Calculations on a near-interface Ge dangling-bond defect backed by one Ge and two O in GeO2 on Ge(001) (model 2) (1.1 Å into the amorphous GeO2 from interface 1, total charge 0, reaction: Ge• + H2O → Ge-OH + H) with LC-ωPBE (remark: one path at one site in one model; the released atom ends up bonded, not free; an end point may not be fully relaxed; may include a change elsewhere in the stack; more than one step, with one saddle converged; not checked against measurements) yield an apparent activation energy relative to the separated neutral dangling bond and gas-phase H2O of 1.33 eV.
With r2SCAN+rVV10, we obtain for a Ga dangling bond (backed by three N) near the interface of Si3N4 on the polar faces of Al0.25Ga0.75N (0.6 Å into the Al0.25Ga0.75N from interface 1, the metal face, (0001), of Al0.25Ga0.75N against Si3N4, total charge 0, reaction: Ga• + H2O → Ga-OH + H) (remark: one path at one site in one model; the bonds that change differ from those named; a higher saddle may be missing; not checked against measurements) an apparent activation energy relative to the separated neutral dangling bond and gas-phase H2O of 0.33 eV.
With r2SCAN+rVV10, we obtain for a Si dangling bond back-bonded to two O atoms and one Si atom near the SiO2/Si0.75Ge0.25(110) interface (Si0.75Ge0.25 strained to Si) (1.4 Å into the amorphous SiO2 from interface 1, total charge 0, reaction: Si• + H2O → Si-OH + H) (remark: one path at one site in one model; the released atom ends up bonded, not free; an end point may not be fully relaxed; more than one step, with one saddle converged; not checked against measurements) an apparent activation energy relative to the separated neutral dangling bond and gas-phase H2O of -0.10 eV.
Calculations on a near-interface Si dangling-bond defect backed by one N and two C at nitrided SiO₂ on 4H-SiC(112̄0) (0.6 Å into the 4H-SiC from interface 1, total charge 0, reaction: Si• + H2O → Si-OH + H) with DFT (r2SCAN) (remark: one path at one site in one model; an end point may not be fully relaxed; more than one step, with one saddle converged; not checked against measurements) yield an apparent activation energy relative to the separated neutral dangling bond and gas-phase H2O of 0.87 eV.